Simulation summary

clean monoclinic HfO2(-111) substrate after SnCl4 adsorption, coverage 0.76 per nm², intact; r2SCAN+rVV10; shortest Cl-Hf bond length between adsorbate and surface 2.75 angstrom; shortest Sn-O bond length between adsorbate and surface 1.95 angstrom; largest Sn-Cl bond length change, adsorbed minus free molecule 0.266 angstrom